{"formula": "Ni(iPr-amd)2 adsorbed on Ni/Si-terminated NiSi(111) precovered with 2.6 H per nm²", "case": "1.54 nm² cell, iPr-amd: N,N'-diisopropylacetamidinate", "xc": "optB88-vdW//rev-vdW-DF2", "remark": "the same calculation in rev-vdW-DF2 missed its lab check on clean surfaces; the surface itself rearranges; the layer rearranges into a higher form than its reference, and a lower one may exist; it binds differently on the clean surface", "change in adsorption energy from the clean surface (positive if weaker) [eV]": 0.67}
{"formula": "MoCl4* on B-precovered Mo(110), 23.2 B nm⁻²", "case": "A = 1.12 nm²", "xc": "rev-vdW-DF2", "remark": "this method missed its lab check on clean surfaces; an adsorbed state may be short-lived; it may split as it lands", "change in adsorption energy from the clean surface (positive if weaker) [eV]": 1.88}
{"formula": "atomic H on Si-precovered Rh(111) (15.9 Si/nm²)", "case": "A = 1.57 nm²", "xc": "optB88-vdW//rev-vdW-DF2", "remark": "the same calculation in rev-vdW-DF2 missed its lab check on clean surfaces; the clean surface's cell may differ in width", "change in adsorption energy from the clean surface (positive if weaker) [eV]": 0.44}
{"formula": "Ru(tmm)(CO)3 adsorbed on Ru(0001) precovered with 5.0 O per nm²", "case": "1.59 nm² cell, tmm: trimethylenemethane", "xc": "RPBE//rev-vdW-DF2", "remark": "the same calculation in rev-vdW-DF2 missed its lab check on clean surfaces; an adsorbed state may be short-lived", "change in adsorption energy from the clean surface (positive if weaker) [eV]": 1.02}